According to MACE-MPA-0 (machine-learned potential), monoclinic Pt2CoRh6 [C2/m, #12] has a lowest zone-centre optic mode frequency (negative when imaginary) of 108.0 cm⁻¹. According to DFT-PBEsol, B5P2AsSb2 [R3m] has a lowest zone-centre optic mode frequency (negative when imaginary) of 73.24 cm⁻¹, a mean electronic dielectric constant ε∞ of 10.46 and a directionally averaged long-wavelength refractive index of 3.234. According to PET-OMat-S (machine-learned potential), monoclinic Au2Ba3Ge4 [C2/m, #12] has a lowest zone-centre optic mode frequency (negative when imaginary) of 39.32 cm⁻¹. At the PET-OMAD-S (machine-learned potential) level, tetragonal AuPt5V4 [P4/mmm, #123] shows a lowest zone-centre optic mode frequency (negative when imaginary) of 38.84 cm⁻¹. According to MACE-MPA-0 (machine-learned potential), Sc4Te4Se [C2/m] has a lowest zone-centre optic mode frequency (negative when imaginary) of 58.25 cm⁻¹. At the rVV10 level, trigonal Y2GeCl2 [P-3m1, #164] shows a lowest zone-centre optic mode frequency (negative when imaginary) of 97.47 cm⁻¹. At the MACE-MPA-0 (machine-learned potential) level, tetragonal Mn5WTi4 [P4/mmm, #123] shows a lowest zone-centre optic mode frequency (negative when imaginary) of 56.81 cm⁻¹. At the DFT-PBEsol level, orthorhombic TaYN2O [Pmc21, #26] shows a lowest zone-centre optic mode frequency (negative when imaginary) of 80.61 cm⁻¹.